| Compound | Symmetry | Case | Method | Shortest S-Mo distance [Å] | Displacement of S off the lattice site [Å] |
|---|---|---|---|---|---|
| Mo | Im-3m | F-S pair (F off-centre on a vacant Mo site and S on Mo's site), 5.00 Å pair in a 108-site cell, parent sites 4.46 Å apart, no host atom common to both first shells, F–Mo coordination number 5 | r2SCAN | 2.53 | 0.33 |